Calculated properties

amorphous Ta2O5 with 4.7 OH per nm², reaction O-H* + Hf(NMe2)4 → O-Hf(NMe2)3* + HNMe2 (Hf(NMe2)4 = tetrakis(dimethylamido)hafnium) at a full inhibitor layer of butanethiol (bound by BuSH + OH* → C4H9S* + H2O; 3.1 per nm²), less one molecule per cell,, 1.27 nm² cell; optB88-vdW//r²SCAN+rVV10 (remark: not checked against measurements; one patch of a glass that a learned potential made; other bonds change too; the slab has a lower form); ΔE_rxn (separated reactants → adsorbed products) -3.70 eV; ΔE, separated reactants → separated products -1.76 eV
low-density amorphous InGaZnO4 (5.53 g/cm³), Ga atom (bonded to 4 O; to 5 O without the defect; 3.59 Å from the defect) at interstitial H (charge -1; as H on metal; nearest metals In at 1.9 Å, In at 2.3 Å, Ga at 3.2 Å, In at 3.2 Å and In at 3.3 Å); LAK on r²SCAN geometries (remark: such values missed their lab check; a learned potential made the glass; usually not the lowest form at this charge); ⁷¹Ga quadrupolar coupling constant C_Q 17.1 MHz
N_O defect in a-In-Ga-Zn-O with a cation ratio of In:Ga:Zn = 2:1:3, mean across sites; HSE06 (relaxed in HSE06) (remark: a learned potential made the glass; not checked against measurements, and a related check on crystals missed); (+/0) level's depth below the conduction band minimum 0.57 eV; (0/-) level's depth below the conduction band minimum 0.63 eV; (+/-) level relative to the valence band maximum 1.63 eV; (+/0) level relative to the valence band maximum 1.67 eV; (0/-) level relative to the valence band maximum 1.61 eV
cyclo-C(CH2CH3)CH2CH2CH2CH_ads at the Ni(111) surface; r²SCAN+rVV10//rev-vdW-DF2 (remark: the same calculation in rev-vdW-DF2 missed its lab check); surface binding energy of the adsorbate, E_b (negative if bound) -1.32 eV; ΔE_form (ref. CH4(g) and H2(g)) 5.33 eV
La-doped monoclinic ZrO2 (P21/c) with La on 6.25% of cation sites and charge-compensating vacancies on 1.56% of O sites, zero external stress, random alloy modelled by one Zr30La2O63 SQS; r²SCAN+rVV10; average clamped static dielectric constant 20.6; smallest eigenvalue of the static ε_r tensor at zero strain change 17.1; intermediate principal static dielectric constant at constant strain 21.8; largest principal static dielectric constant at fixed strain 23.0
breaking of the W-O bond in a cluster model of WO3, WO2(OH)-OWO2OH, on reaction with Cl⁻ in the aqueous phase, explicit solvation by 3 further H2O, 1 mol dm⁻³ etchant, mechanism in which the metal first coordinates the new ligand; ωB97M-V/SMD//B3LYP-D4 (remark: this method missed its lab check; the change with temperature is unreliable; the metal has fewer neighbors than in many solids, so may react far more easily than its film; the metal may hold too few waters; ωB97M-V's barriers on metals are below measured ones; forms with a further bridge, which can be much lower, were left out); free energy of activation ΔG_act (80 °C, max. rise from reactants or any prior minimum) 43.5 kJ mol⁻¹; log10 of the pseudo-first-order Eyring rate constant per bond in s⁻¹ at 80 °C and 1 mol/L etchant 6.4
Mn-doped (10-11)[1-210] symmetric tilt GB in hcp Ru, solute coverage of one atom per 0.66 nm²; r2SCAN (remark: only its sign was checked against measurements); Δ(2γ_int) per solute atom in the Rice-Wang model, solute at its most stable site on either fracture surface (negative = embrittling) -0.53 eV; Δ(2γ_int), solute at its most stable site on either fracture surface -0.13 J m-2
gas-phase dissociative ionization e⁻ + Si(nPr)(OMe) → Si(nPr) + OCH3⁺ (rearranged) + 2 e⁻; ωB97M-V//ωB97X-D3(BJ) (remark: not checked against measurements); thermodynamic energy threshold E_thr at 0 K 11.88 eV